DFT results

formula & space group & system & method & result & experimental value \\
\hline
Mn24Al5 & I-43m & - & r2SCAN & density 6.15 g/cm³; energy above the convex hull of competing phases 74 meV/atom; crystal binding energy relative to isolated atoms 3.35 eV per atom; N(E_F) 0.56 per eV per atom & - \\
La₂WN₃ & No. 71 & - & r2SCAN & density 8.77 g/cm³; energy above the convex hull of competing phases 55 meV/atom; crystal binding energy relative to isolated atoms 6.33 eV per atom; N(E_F) 0.38 per eV per atom & - \\
niobium(IV) oxide & No. 14 & - & r2SCAN & density 5.90 g/cm³; crystal binding energy relative to isolated atoms 6.83 eV per atom & NbO2 (I41/a): density 5.9 g/cm³ (X-ray); NbO2 (tetragonal, I41/a): cohesive energy 6.9272 eV per atom (0 K) \\
hcp Cu & P63/mmc & no spin & r²SCAN+rVV10 & density 9.34 g/cm³; crystal binding energy relative to isolated atoms 4.12 eV per atom; N(E_F) 0.311 per eV per atom & Cu (Fm-3m): density 8.94 g/cm³ (annealed), cohesive energy 3.52 eV per atom (sublimation energy) \\
Pd₆Ag₅Sn & No. 47 & - & r2SCAN & density 11.04 g/cm³; energy above the convex hull of competing phases 8 meV/atom; crystal binding energy relative to isolated atoms 3.72 eV per atom; N(E_F) 0.33 per eV per atom & - \\
TlCa₇Ag₁₆Se₁₆ & No. 164 & - & r²SCANh & density 6.19 g/cm³; energy above the convex hull of competing phases 14 meV/atom & - \\
Pd5InSi & P4/mmm & - & r2SCAN & density 10.23 g/cm³; energy above the convex hull of competing phases -18 meV/atom; crystal binding energy relative to isolated atoms 4.55 eV per atom; N(E_F) 0.27 per eV per atom & - \\
Ta5Ga2Si & I4/mcm & - & r2SCAN & density 13.68 g/cm³; energy above the convex hull of competing phases 36 meV/atom; N(E_F) 0.57 per eV per atom & - \\